Ga6AlSb7 [R3] was studied in SevenNet-l3i5 (machine-learned potential), where its heat of formation equals -0.14 eV/atom.

NiAl [R-3m] (biaxially strained by +1.6% in the (0001) plane) was studied in EAM (force field), where its strain energy Es equals 5.573 meV per atom and its average of the two in-plane principal stresses (tension taken as positive) equals 4.339 GPa.

Within PBE+D4, ordered In0.5Ga0.5N [P-4m2] is found to have an average volume per atom of 13.4 Å³ per atom.

Within LDA, MnCoPtNi [Pmmm] is found to have an electronic density of states at the Fermi level N(EF) of 1.400 states/eV per atom, an average band velocity magnitude at EF of 2.328 10⁵ m/s, a spin polarisation in the vicinity of the Fermi level of 7.72 % and a largest local magnetic moment (spin contribution) of 2.900 μB.